Q: What does HSE06 on r2SCAN geometries give for an O atom (bonded to 1 In and 2 Ga; 3.33 Å from the defect) at interstitial H (charge +1; as a hydroxyl; nearest metals Ga at 2.3 Å, Ga at 2.6 Å, In at 2.7 Å, Ga at 2.9 Å and Ga at 3.1 Å) in low-density non-crystalline InGaZnO4 (mass density 4.75 g/cm³) (remark: such values missed their lab check; a learned potential made the glass; includes a lasting rearrangement of the glass)?
A: The ¹⁷O quadrupolar coupling constant C_Q is 6.04 MHz.

Q: What does LAK on r2SCAN geometries give for an O atom (bonded to 2 In and 2 Zn; 3.55 Å from the defect) at interstitial H (charge -1; as H on metal; nearest metals Ga at 1.7 Å, In at 1.9 Å, Zn at 2.2 Å, Ga at 3.0 Å and In at 3.4 Å) in amorphous In-Ga-Zn-O (In:Ga:Zn = 3:1:2) (remark: such values missed their lab check; a learned potential made the glass; the structure isn't a minimum in HSE06; usually not the lowest form at this charge)?
A: The ¹⁷O quadrupolar coupling constant C_Q is -0.99 MHz.